HSE06 on r2SCAN geometries gives cleavage on the (001) plane of SiO2 (space group P42/mnm) (rutile-type structure, with a stepped cut in a cell of 5.92 × 5.92 Å) (remark: not checked against measurements; may depend on the slab's thickness) a relaxed work of separation (both faces together, for the lowest structure found in r2SCAN) of 4.11 J/m². r2SCAN+rVV10 on r2SCAN geometries gives cleavage along the (10-11) plane of ZrB2 (zirconium boride) (space group P6/mmm) (AlB2-type, cut at an interlayer spacing of 1.45 Å, symmetric B termination) (remark: not checked against measurements) a relaxed work of separation (both faces together, in the 1×1 cell) of 6.44 J/m², a rigid work of separation (both faces together, unrelaxed) of 6.89 J/m² and a peak traction (in rigid separation, estimated at r2SCAN's peak opening) of 49.0 GPa.